{"compound": "Hf-O bond breaking by H2O in the water-solvated Hf(OH)3-OHf(OH)3 cluster model of HfO2", "system": "hydrolytic cleavage in neat water with 2 additional explicit waters", "method": "r2SCAN-D4/SMD//B3LYP-D4", "remark": "this method missed its lab check; the metal has fewer neighbors than in many solids, so may react far more easily than its film; the metal may hold too few waters; ωB97M-V's barriers on metals are below measured ones; forms with a further bridge, which can be much lower, were left out", "Gibbs energy barrier at 25 °C (largest rise from the reactants or any minimum reached first) [kJ/mol]": 46.2, "log10 of the Eyring rate per bond in s⁻¹ (25 °C, in pure water)": 4.7}
{"compound": "gas-phase oxidative addition of Si2H6 to Ir(Me-amd)(CO)2, giving Ir(Me-amd)(SiH3)2(CO)2", "system": "Me-amd: N,N'-dimethylacetamidinate", "method": "ωB97X-D3(BJ)", "Hirshfeld charge on the Ir in the product [e]": 0.08}
{"compound": "Ce-doped In2O3 (Ia-3, 9.5×10²⁰ cm⁻³, 3.12% of In sites substituted)", "system": "ordered array of neutral impurities, 6 nearest-neighbor O, pure host's r2SCAN lattice, local symmetry 2, spin-orbit coupling neglected", "method": "DFT (r2SCAN)", "remark": "not checked against measurements; another form is close in energy, and other methods may prefer it; dopant states pin the Fermi level, so the carrier count is an estimate", "mean energy of the lowest majority-spin Ce f level in the conduction band (above the valence band edge) [eV]": 2.54, "bottom of the lowest majority-spin Ce f level in the conduction band (above the valence band edge) [eV]": 2.53, "top of the lowest majority-spin Ce f level in the conduction band (above the valence band edge) [eV]": 2.54, "filling of the lowest majority-spin Ce f level in the conduction band [%]": 48, "share on Ce of the lowest majority-spin Ce f level in the conduction band [%]": 98}
{"compound": "dissociation of adsorbed CF2O into adsorbed CFO and F on Pt(111)", "method": "harmonic transition-state theory on r2SCAN+rVV10//rev-vdW-DF2", "remark": "the same calculation in rev-vdW-DF2 missed its lab check on barriers", "log10 of the forward rate constant in s⁻¹ (200 °C)": 9.5, "log10 of the forward rate constant in s⁻¹ (300 °C)": 9.6, "log10 of the forward rate constant in s⁻¹ (400 °C)": 9.7, "log10 of the backward rate constant in s⁻¹ (300 °C, per site at unit coverages)": 8.3, "log10 of the reaction probability per collision from the gas (300 °C)": -2.9}